At the HSE06 level, a (0001)-oriented surface of InCa3N3 in P6_3/m, #176 (5.0 Å film) shows an average nearest-neighbor distance of 2.235 Å, a geometric slab thickness excluding atomic radii of 3.074 Å and a shortest interatomic distance of 2.113 Å.